First-principles data

formula & system & functional & remark & result \\
\hline
ZrRu2/CdZnTe2 (001) interface & - & r2SCAN with HSE06 band edges & this method failed its lab check & n-SBH 0.82 eV; p-SBH 0.66 eV \\
NiSi0.5Ge0.5(010)/Si0.5Ge0.5(001) interface with interstitial H & 1.62×10¹⁴ cm⁻² & r2SCAN & another sort of site lies lower; a nearly equal site gives another shift; the Fermi level reaches a band edge; an idealized interface; this method failed its lab check & n-type Schottky barrier height 0.57 eV; φ_B,p 0.03 eV \\
Y3Si5/InAlP2 (110) interface & - & r2SCAN with HSE06 band edges & this method failed a lab check: a barrier's change between two contacts on one III–V crystal; this method failed a lab check: a barrier's change between two nitrides or other such compounds on Si or Ge & n-SBH 0.86 eV; p-SBH 1.37 eV \\
Zr3Co/CdZnTe2 (001) interface & - & r2SCAN with HSE06 band edges & this method failed its lab check & n-SBH 0.59 eV; p-SBH 0.88 eV \\
Nb3Pb on InGaP2(001) & - & r2SCAN with HSE06 band edges & this method failed its lab check & n-SBH 0.88 eV; p-SBH 0.86 eV \\
zirconium tritelluride/silicon (110) interface & - & r2SCAN with HSE06 band edges & this method failed its lab check & n-SBH 0.32 eV; p-SBH 0.79 eV \\
cubic cobalt disulfide (100)/cubic gallium phosphide (100) stack & - & r2SCAN+rVV10 with HSE06 band edges & this method failed a lab check: a barrier's change between two metals on one substrate & n-SBH 1.67 eV; p-SBH 0.54 eV \\
cubic PtSn2 (111)/monoclinic yttrium orthosilicate (11-1) stack & - & r2SCAN+rVV10 with HSE06 band edges & this method failed a lab check: a barrier's change between two metals on one substrate & n-SBH 2.41 eV; p-SBH 4.15 eV \\